Calculated properties

* MnGa3Al4O12 [P-1], ion: Cu, by: interstitial, directions: 1: r2SCAN+U (on a learned potential's structures, which DFT didn't relax again where its forces were small, with any size correction from that potential's own relaxations) (remark: here with no correction for the supercell's size) diffusion barrier of interstitial copper along the most favourable path 1.37 eV